When 1T-SnSSe (-1.6% biaxial strain in the (0001) plane) is calculated with GW (G0W0@PBE), the theoretical smallest direct gap is 1.994 eV.

When monoclinic In₂AlGaMg₂O₈ [Pm] (+3% [001] uniaxial strain) is calculated with SevenNet-l3i5 (machine-learned potential), the energy relative to the unstrained cell is 5.369 meV/atom and the uniaxial stress, positive in tension is 4.889 GPa.

We ran DFT-PBEsol on Nb<sub>2</sub>O<sub>2</sub>F<sub>3</sub> [No. 15] (+2% biaxial strain in the (001) plane) and found that its theoretical band gap is 0.00 eV.

We ran HSE06@PBE on Mo<sub>2</sub>SSe<sub>3</sub> [No. 156] (+1% biaxial strain in the (0001) plane) and found that its theoretical smallest direct gap is 1.574 eV.

We ran DFT-PBE on PbGe<sub>2</sub>C<sub>3</sub> [No. 156] and found that its formation energy is 0.91 eV/atom.

We ran PET-MAD-S 1.6 (machine-learned potential) on cubic WMgSr<sub>2</sub>O<sub>6</sub> (+3.6% biaxial strain in the (001) plane) and found that its energy relative to the unstrained cell is 25.36 meV/atom and its mean in-plane stress, positive in tension is 8.523 GPa.

When In<sub>7</sub>N<sub>2</sub>P<sub>3</sub>As<sub>2</sub> [No. 8] is calculated with DFT (LDA), the formation energy is -0.11 eV/atom.

When WMoSi4 [C2/m] (+3% shear strain between [001] and [010]) is calculated with PET-OMAD-S (machine-learned potential), the energy relative to the unstrained cell is 6.816 meV/atom and the shear stress is 5.438 GPa.